Simulation summary

thermal ALD of NiAl on Al/Ni-terminated NiAl(110) from Ni(dmap)2, then Al(CH3)3, then H2, doses: 10 Pa for 2 s then 100 Pa for 10 s then 100 Pa for 10 s, with 5 s purges, dmap: 1-dimethylamino-2-propoxide by a mean-field microkinetic model on r2SCAN+rVV10//rev-vdW-DF2 (worse than guessing on published processes) (remark: this model missed its lab check; growth from the precursor alone may be false; the model has no sink for the precursor's carbon, so any that stays limits growth; saturation is unsure, as dense layers rebuild the surface; self-limited growth, off the film's composition, with solid Al2O3 favoured; not yet steady; growth that counts as self-limited may still rise with the dose) -> net GPC (Al, 200 °C) 1.0 atoms/nm², net GPC (Ni, 200 °C) 0.69 atoms/nm²
thermal ALD of ZrAl3 on Al-terminated D023-ZrAl3(110) from ZrBr4, then Al(CH3CH(CH2)CH3)3, doses: 10 Pa for 2 s then 100 Pa for 10 s, with 5 s purges by a mean-field microkinetic model on RPBE//rev-vdW-DF2 (worse than guessing on published processes) (remark: this model missed its lab check; growth; the co-reactant alone keeps depositing its own metal) -> net GPC (Al, 200 °C) 2.2 atoms/nm², net GPC (Zr, 200 °C) 0.47 atoms/nm²